DFT results

* ScRhAs(001) slab (Pnma), 7.5 Å film: SG4 electronic DOS in a window of about ±0.2 eV centered on the Fermi energy 0.722 states/eV per atom